Simulation summary

[DFT (r2SCAN)] thortveitite (scandium disilicate) (C2/m): mean Sc–neighbor distance (6 nearest neighbors) = 2.131 angstrom
[DFT (r2SCAN)] Y2ScIn3Se6 (C2/m): mean Sc–neighbor distance (6 nearest neighbors) = 2.754 angstrom, mean Y–neighbor distance (6 nearest neighbors) = 2.867 angstrom
[DFT (r2SCAN)] YSc2In3Se6 (C2/m): mean Sc–neighbor distance (6 nearest neighbors) = 2.742 angstrom, mean Y–neighbor distance (6 nearest neighbors) = 2.854 angstrom
[DFT (r2SCAN)] Lu5ScBi3Te3 (Cm): mean Sc–neighbor distance (6 nearest neighbors) = 3.012 angstrom, mean Lu–neighbor distance (6 nearest neighbors) = 3.053 angstrom